Computed values

According to r2SCAN, the H-decorated V_O near the interface of amorphous Al2O3 on ZnO(11-20) (0.5 Å into the ZnO from interface 1) (remark: one site in one model; the passivant doesn't stay bonded at the defect; its depth differs with its charge; the same calculation in HSE06 missed its lab check) has a transition level above valence band of ZnO (+3/+1) of 1.02 eV.